{"compound": "BaTi4Cu2 intermetallic", "space_group": "Cmmm", "method": "r²SCAN", "energy of formation [eV per atom]": -0.1}